DFT results

scalar-relativistic ωB97M-V predicts that an isolated pair of neutral Si and Sc atoms (lowest electronic state found, relative to the separate atoms) (remark: not checked against measurements) has a pair potential V(r) at r = 1 Å of 75.58 eV, a pair potential V(r) at r = 1.1 Å of 47.75 eV, a pair potential V(r) at r = 1.2 Å of 30.06 eV, a pair potential V(r) at r = 1.3 Å of 19.07 eV, a pair potential V(r) at r = 1.4 Å of 12.15 eV and a pair potential V(r) at r = 1.5 Å of 7.675 eV. scalar-relativistic Hartree-Fock gives an isolated system of one neutral boron atom and one neutral iridium atom (lowest electronic state found, relative to the separate atoms) (remark: not checked against measurements; lacks spin-orbit coupling, which matters here) a pair potential V(r) at r = 0.7 Å of 195.9 eV, a pair potential V(r) at r = 0.8 Å of 115.2 eV, a pair potential V(r) at r = 0.9 Å of 67.70 eV, a pair potential V(r) at r = 1 Å of 38.85 eV, a pair potential V(r) at r = 1.1 Å of 21.68 eV and a pair potential V(r) at r = 1.2 Å of 11.48 eV. scalar-relativistic r²SCAN predicts that an isolated system of one neutral sodium atom and one neutral cesium atom (lowest electronic state found, relative to the separate atoms) (remark: not checked against measurements) has a pair potential V(r) at r = 1.2 Å of 53.01 eV, a pair potential V(r) at r = 1.3 Å of 38.46 eV, a pair potential V(r) at r = 1.4 Å of 28.20 eV, a pair potential V(r) at r = 1.5 Å of 20.72 eV, a pair potential V(r) at r = 1.6 Å of 15.19 eV and a pair potential V(r) at r = 1.8 Å of 8.144 eV. scalar-relativistic ωB97M-V gives an isolated system of one neutral sulfur atom and one neutral krypton atom (lowest electronic state found, relative to the separate atoms) (remark: not checked against measurements) a pair potential V(r) at r = 0.5 Å of 1157.4 eV, a pair potential V(r) at r = 0.6 Å of 648.6 eV, a pair potential V(r) at r = 0.7 Å of 396.4 eV, a pair potential V(r) at r = 0.8 Å of 260.0 eV, a pair potential V(r) at r = 0.9 Å of 174.8 eV and a pair potential V(r) at r = 1 Å of 117.5 eV. scalar-relativistic MP2 gives an isolated pair of neutral Pd and Sn atoms (lowest electronic state found, relative to the separate atoms) (remark: not checked against measurements) a pair potential V(r) at r = 1.3 Å of 68.98 eV, a pair potential V(r) at r = 1.4 Å of 43.12 eV, a pair potential V(r) at r = 1.5 Å of 26.11 eV, a pair potential V(r) at r = 1.6 Å of 15.03 eV, a pair potential V(r) at r = 1.8 Å of 3.339 eV and a pair potential V(r) at r = 2 Å of -1.241 eV. scalar-relativistic Hartree-Fock gives an isolated system of one neutral calcium atom and one neutral barium atom (lowest electronic state found, relative to the separate atoms) (remark: not checked against measurements) a pair potential V(r) at r = 1.3 Å of 70.96 eV, a pair potential V(r) at r = 1.4 Å of 52.24 eV, a pair potential V(r) at r = 1.5 Å of 39.07 eV, a pair potential V(r) at r = 1.6 Å of 29.34 eV, a pair potential V(r) at r = 1.8 Å of 16.75 eV and a pair potential V(r) at r = 2 Å of 9.719 eV. scalar-relativistic PBE0 predicts that an isolated system of one neutral phosphorus atom and one neutral manganese atom (lowest electronic state found, relative to the separate atoms) (remark: not checked against measurements) has a pair potential V(r) at r = 1.8 Å of -0.317 eV and a pair potential V(r) at r = 2 Å of -1.396 eV. scalar-relativistic LDA predicts that an isolated pair of neutral Cr and Zn atoms (lowest electronic state found, relative to the separate atoms) (remark: not checked against measurements) has a pair potential V(r) at r = 1.2 Å of 35.18 eV, a pair potential V(r) at r = 1.3 Å of 23.09 eV, a pair potential V(r) at r = 1.4 Å of 15.25 eV, a pair potential V(r) at r = 1.5 Å of 10.05 eV, a pair potential V(r) at r = 1.6 Å of 6.472 eV and a pair potential V(r) at r = 1.8 Å of 2.387 eV.